First-principles data

- the gas-phase reaction VHCl3 → VCl3 + H: a collision-limit estimate on PBE0-D3(BJ) (remark: not checked against measurements) log10(k∞,max/s⁻¹) at 200 °C -1.8, log10(k∞,max/s⁻¹) at 300 °C 1.3, log10(k∞,max/s⁻¹) at 400 °C 3.5
- polar orthorhombic (Pca21) ZrO₂ with Sb on 18.8% of the cation sites and compensating vacancies on 4.69% of the O sites, 0 GPa, Zr₂₆Sb₆O₆₁ quasirandom supercell, single configuration: r²SCAN+rVV10 mean Bader charge on Sb atoms 1.99 e, mean Bader charge on Zr atoms 2.68 e, mean Bader charge on O atoms -1.34 e